r²SCAN+rVV10 run on CaAg (Cmcm), (150)-oriented surface finished: surface energy = 0.79 J/m2
r²SCAN+rVV10 run on YBiTe (Pnma), (101) surface finished: surface energy = 0.79 J/m2
r²SCAN run on Co3Al4 (R-3m), (01-15)-oriented surface finished: surface energy = 2.07 J/m2
r²SCAN+rVV10 run on KNd(CO3)2 (Pmn21), (001) surface (remark: may be polar) finished: surface energy = 0.76 J/m2
r²SCAN+rVV10 run on BaCdSe2 (Pnma), (101) surface finished: surface energy = 0.59 J/m2
r²SCAN+rVV10 run on K3AuSn4 (Pmmn), (010)-oriented surface finished: surface energy = 0.33 J/m2
r²SCAN run on Ca4Cu (C2/m), (001) surface finished: surface energy = 0.45 J/m2
r²SCAN run on PtTe2 (platinum ditelluride) (P-3m1), (0001)-oriented surface finished: surface energy = 0.08 J/m2
r²SCAN run on CuMg2AlSe4 (Pmn21), (100) surface finished: surface energy = 0.48 J/m2
r²SCAN run on MgAgAs (Pnma), (410) surface finished: surface energy = 0.58 J/m2
r²SCAN run on ordered Sc0.125Al0.875N (Cm), (023)-oriented surface finished: surface energy = 2.19 J/m2
r²SCAN+rVV10 run on HgBeTe2 (I-42d), (110) surface finished: surface energy = 0.39 J/m2
r²SCAN+rVV10 run on Cu2AlBSe4 (I-4), (102)-oriented surface finished: surface energy = 0.60 J/m2
r²SCAN run on BaLa2O4 (Pnma), (302) surface finished: surface energy = 0.83 J/m2
PBEsol run on Zr4Zn2O (C2/m), (20-3) surface finished: surface energy = 1.79 J/m2
r²SCAN run on ilmenite-type ZnGeO3 (R-3), (0001) surface finished: surface energy = 0.62 J/m2